When an In atom (neighbours O at 2.06, 2.07, 2.15, 2.27 and 2.36 Å; nearest metal Zn at 3.05 Å; 5.45 Å from the defect) at an O vacancy holding one H (charge 0; as H on metal; the missing O was bonded to 2 In, 1 Ga and 1 Zn; nearest metals In at 2.1 Å, Zn at 2.2 Å, In at 2.3 Å, Ga at 3.2 Å and Ga at 3.4 Å) in amorphous InGaZnO4 (cooled at 270 K/ps) is calculated with LAK on r2SCAN geometries (remark: not checked against measurements; a learned potential made the glass; it may ionize in a larger cell; the isotropic part lacks core polarization; this form is never the stable one in HSE06), the isotropic ¹¹⁵In HFCC is 86.0 MHz, the smallest-magnitude eigenvalue of the In-115 hyperfine matrix is 84.0 MHz, the ¹¹⁵In hyperfine interaction along the principal axis of second-strongest coupling is 84.0 MHz and the ¹¹⁵In HFCC (largest-magnitude principal component) is 88.0 MHz.